Simulation summary

crystal & space group & system & functional & strain energy [meV/atom] & applied uniaxial stress (σ > 0 for tension) [GPa] \\
\hline
ordered In0.5Ga0.5P & #156 & uniaxial strain ε = +3% along [11-20] & GFN1-xTB (tight binding) & 5.625 & 2.488 \\